DFT results

With PET-OMat-S (machine-learned potential), we obtain for orthorhombic ZrAuGa (space group Pnma, no. 62) a volume of 18.5 Å³ per atom.